First-principles data

PbSF [Cmce]; r2SCAN+rVV10; NN S–S separation 2.08 Å; Pb–F nearest-neighbor distance 2.52 Å
tetragonal Zr$_{2}$MnGa$_{8}$ [P4/mmm, #123]; r²SCAN; Mn–Ga nearest-neighbor distance 2.46 Å; NN Ga–Ga separation 2.73 Å; Zr–Ga nearest-neighbor distance 2.87 Å
rhombohedral CaTiTa(PO$_{4}$)$_{3}$ [R3c, #161]; r2SCAN+U; P–O nearest-neighbor distance 1.51 Å; Ti–O nearest-neighbor distance 1.98 Å; Ta–O nearest-neighbor distance 2.00 Å; Ca–O nearest-neighbor distance 2.36 Å
tetragonal RaCe$_{2}$Mn$_{2}$O$_{7}$ [I4/mmm, #139]; r2SCAN+U; Mn–O nearest-neighbor distance 2.00 Å; Ce–O nearest-neighbor distance 2.24 Å; Ra–O nearest-neighbor distance 2.81 Å
MnZn3 [I4/mmm]; r²SCAN; NN Zn–Zn separation 2.65 Å; Mn–Zn nearest-neighbor distance 2.66 Å
monoclinic NiAsTe$_{4}$ [P2/m, #10]; r2SCAN+rVV10; Ni–Te nearest-neighbor distance 2.59 Å; As–Te nearest-neighbor distance 2.80 Å
cubic GdCu$_{4}$Au [F$\bar{4}$3m, #216]; r²SCAN; NN Cu–Cu separation 2.49 Å; Cu–Au nearest-neighbor distance 2.94 Å; Gd–Cu nearest-neighbor distance 2.94 Å
BaCe2ZnN4 [Cmcm]; r²SCAN; Zn–N nearest-neighbor distance 2.00 Å; Ce–N nearest-neighbor distance 2.32 Å; Ba–N nearest-neighbor distance 2.82 Å
orthorhombic Sc$_{7}$Ga$_{2}$Te$_{2}$ [Imm2, #44]; r²SCAN; Sc–Ga nearest-neighbor distance 2.73 Å; Sc–Te nearest-neighbor distance 2.87 Å
monoclinic La$_{2}$RhZn [P2/m, #10]; r²SCAN; La–Rh nearest-neighbor distance 2.84 Å; La–Zn nearest-neighbor distance 3.23 Å
triclinic Mg$_{7}$NiSi$_{4}$O$_{16}$ [P$\bar{1}$, #2]; r2SCAN+U; Si–O nearest-neighbor distance 1.62 Å; Mg–O nearest-neighbor distance 2.04 Å; Ni–O nearest-neighbor distance 2.07 Å
monoclinic Sr$_{2}$PdSnO$_{6}$ [P2$_{1}$/c, #14]; r²SCAN; Pd–O nearest-neighbor distance 2.02 Å; Sn–O nearest-neighbor distance 2.05 Å; Sr–O nearest-neighbor distance 2.48 Å
Ba5Pb3Cl [C2/m]; r²SCAN; Ba–Cl nearest-neighbor distance 3.18 Å; NN Pb–Pb separation 3.28 Å; Ba–Pb nearest-neighbor distance 3.54 Å
monoclinic LiFe$_{3}$Cl$_{8}$ [C2/m, #12]; r2SCAN+U+rVV10; Fe–Cl nearest-neighbor distance 2.39 Å; Li–Cl nearest-neighbor distance 2.51 Å
tetragonal Zr$_{2}$Ir [I4/mcm, #140]; r²SCAN; Zr–Ir nearest-neighbor distance 2.80 Å
tetragonal TaFePt$_{2}$ [P4/mmm, #123]; r²SCAN; NN Pt–Pt separation 2.74 Å; Ta–Fe nearest-neighbor distance 2.74 Å